formula	symmetry	system	functional	remark	result
CoCrTi<sub>2</sub>	P4/mmm, tetragonal	-	PBEsol	-	volume 12.9 Å³/atom
Au<sub>3</sub>AgPd<sub>4</sub>V<sub>4</sub>	C2, monoclinic	-	PBEsol	doubtful	formation energy -0.15 eV/atom
ZrGaSe	P4/nmm	(100) surface, 3.7 Å film	HSE06	-	work function 4.55 eV
tungsten diphosphide	Cmc2<sub>1</sub>, orthorhombic	Rh at the W position (Rh<sub>W</sub>), 1/12 substitution	PBEsol	-	substitution energy 0.72 eV
PtScRa<sub>2</sub>O<sub>6</sub>	Fm-3m, cubic	-	r²SCAN	-	lattice constant a 8.260 Å
Pd3In	Pm-3m	-	HSE12s	-	density of states within about 0.4 eV of the Fermi level 0.466 states/eV per atom
In2AlAs3	P-3m1	-	r²SCAN	doubtful	density of states within about 0.4 eV of the Fermi level 0.428 states/eV per atom
Au<sub>3</sub>Sc	Pmmn, orthorhombic	(100) surface plane, 7.2 Å thick	TASK	-	density of states within about 0.2 eV of the Fermi level 0.304 states/eV per atom
AlAuMgCa	C2/m, monoclinic	(110) surface plane, 8.1 Å thick	r2SCAN+rVV10	-	calculated band gap 0.00 eV
Al<sub>2</sub>RhIr	Fm-3m, cubic	-	PBEsol	-	formation energy -1.01 eV/atom
Al<sub>4</sub>Ni<sub>3</sub>Ru<sub>2</sub>Ti	P4mm, tetragonal	(110) surface plane, 8.4 Å thick	MS-B86bl	doubtful	density of states within about 0.2 eV of the Fermi level 0.549 states/eV per atom
RhRu<sub>5</sub>	Cm, monoclinic	(010) surface plane, 8.1 Å thick	HSE06	-	calculated band gap 0.00 eV